Simulation summary

KSbZn (space group P-6m2)
functional: r²SCAN
remark: the crystal is unstable
decomposition energy for release of solid Sb: 0.96 eV per Sb atom

PtSbY (space group F-43m)
functional: r²SCAN
decomposition energy for release of solid Sb: 1.37 eV per Sb atom

FeSbTe (space group P21/c)
functional: r²SCAN
remark: the crystal is unstable
decomposition energy for release of solid Sb: -0.24 eV per Sb atom

AlSb (space group F-43m)
functional: r²SCAN+rVV10
decomposition energy for release of solid Sb: 0.48 eV per Sb atom